DFT results

w-AlN, calcium–calcium complex (Ca_Al–Ca_Al), charge +1, spin 3/2, about C1 symmetry, nucleus: N with 3 Al at 1.90 to 1.94 Å and 1 Ca at 2.22 Å, 3.82 Å from the atom with the most spin
functional: r2SCAN on HSE06 geometries
remark: the ground state is unsure
quadrupole coupling eQVzz/h of ¹⁴N: 4.67 MHz
net spin on the atom (in its Voronoi cell): 0.693 electrons